[HSE06 hybrid DFT] beta-gallium oxide (C2/m), Ge-for-Ga substitution next to a Fe-for-Ga substitution, charge 0, spin 2, on the Ga site with 4 O at a mean 1.84 Å and the Ga site with 6 O at a mean 2.00 Å, about C1 symmetry, nucleus: Ga with 4 O at 1.81 to 1.86 Å, 3.36 Å from the atom with the most spin (remark: the isotropic part lacks core polarization): isotropic ⁶⁹Ga hyperfine coupling a = 9.49 MHz, axial ⁶⁹Ga hyperfine coupling b (A∥ = a + 2b) = 0.63 MHz
[PBEsol on HSE06 geometries] alpha-gallium nitride, Mg-for-Ga substitution next to a F-for-N substitution, charge 0, spin 1/2, about C1 symmetry, nucleus: Ga with 3 N at 1.95 to 1.96 Å, with the most spin (remark: this charge is never the stable one; the isotropic part lacks core polarization): isotropic ⁶⁹Ga hyperfine coupling a = 1761 MHz, axial ⁶⁹Ga hyperfine coupling b (A∥ = a + 2b) = 77.6 MHz
[DD-PBE0 on HSE06 geometries] zinc-blende GaAs (F-43m), As on Ga's site next to Te on As's site, charge 0, spin 1/2, about C3v symmetry, nucleus: Ga with 4 As at 2.45 to 2.46 Å, 3.18 Å from the atom with the most spin, mean of 3 alike (remark: rough, as it's sensitive to the k-mesh; the isotropic part lacks core polarization): isotropic ⁶⁹Ga hyperfine coupling a = -7.62 MHz, axial ⁶⁹Ga hyperfine coupling b (A∥ = a + 2b) = -1.09 MHz
[r2SCAN on HSE06 geometries] zinc-blende gallium phosphide, Si-for-P substitution, charge 0, spin 1/2, about Cs symmetry, nucleus: Ga with 1 Si at 2.36 Å and 3 P at 2.36 to 2.38 Å, 2.36 Å from the atom with the most spin (remark: probably depends on the cell's size; sensitive to the k-mesh; rough, as it's sensitive to the k-mesh; the isotropic part lacks core polarization; in a test radical the isotropic part was over 25% off the all-electron value): isotropic ⁶⁹Ga hyperfine coupling a = -27.2 MHz, axial ⁶⁹Ga hyperfine coupling b (A∥ = a + 2b) = -0.96 MHz